Calculated properties

Q: What does r²SCAN+U give for Bi1 Co1 F6 [P-1, triclinic]?
A: The formation enthalpy is -2.33 eV atom⁻¹.

Q: What does hybrid DFT (HSE06) give for Ba1 Lu2 O5 Sr1 [P4/mmm, tetragonal]?
A: The formation enthalpy is -3.15 eV atom⁻¹.